First-principles data

Crystal  Space group  Functional  Theoretical smallest valence-to-conduction band gap at the same k-point [eV]
Ca1 Rb2 S4 Zn2  C2/m  r2SCAN  2.929